HSE06 predicts that S replacing Te (STe) (3-fold site) in orthorhombic AuBaScTe3 (No. 63) (substituted fraction x = 1/18) has a substitution energy E_sub of -0.4 eV.

PBEsol predicts that Cd substituting for Mg (14-fold site) in Mg4Rh2AuCu (R-3m) (1 in 16) has a substitution energy E_sub of 0.5 eV.